Simulation summary

At the r2SCAN+rVV10 level, an unsupported 8-cation-layer Hf₀.₅Zr₀.₅O₂ (112) slab cleaved from the tetragonal P42/nmc phase (3.6 × 3.6 × 5.2 Å cell setting, Hf/Zr ordered in alternate layers, 3 excess O bound as peroxide per 37 Å² of each surface) (remark: not checked against measurements) shows a Δd_7,8/d_bulk (cation layers counted from the higher-vacuum-level face) of -1.4 %.